First-principles data

Task: estimate the r²SCAN with hybrid band edges result for amorphous P2Ti2O9 on 4H-SiC (remark: a learned potential made the glass).
Answer: hole barrier from 4H-SiC into P2Ti2O9 1.902 eV

Task: estimate the r²SCAN with hybrid band edges result for GaN covered by a-Si0.9Zn0.1O1.9 (remark: a learned potential made the glass).
Answer: hole barrier from GaN into Si0.9Zn0.1O1.9 2.558 eV

Q: What does r²SCAN with HSE06 band edges give for a crystalline Mo3Ir gate electrode on a-HfO2, interfacial oxygen 4.5 nm⁻² (remark: a learned potential made the glass; doubtful)?
A: The hole Schottky barrier is 3.456 eV.

Task: estimate the r²SCAN with HSE06 band edges result for a crystalline Hf gate electrode on a-HfSiO4, interfacial oxygen 4.5 nm⁻² (remark: a learned potential made the glass; doubtful).
Answer: hole Schottky barrier 4.775 eV

Q: What does r²SCAN with hybrid band edges give for GaN covered by a-Si0.8Nb0.2O2.1 (remark: a learned potential made the glass)?
A: The hole barrier from GaN into Si0.8Nb0.2O2.1 is 2.001 eV.

Task: estimate the r²SCAN with HSE06 band edges result for a largely disordered Zr3Ir gate electrode on a-ZrO2, interfacial oxygen 4.5 nm⁻² (remark: a learned potential made the glass; doubtful).
Answer: hole Schottky barrier 4.293 eV

Q: What does r²SCAN with HSE06 band edges give for an Al3Ag gate electrode on a-HfO2 (remark: a learned potential made the glass; doubtful)?
A: The hole Schottky barrier is 4.395 eV.

Task: estimate the r²SCAN with HSE06 band edges result for a crystalline Ir3Hf gate electrode on a-Al2O3, interfacial oxygen 2 nm⁻² (remark: a learned potential made the glass; doubtful).
Answer: hole Schottky barrier 3.502 eV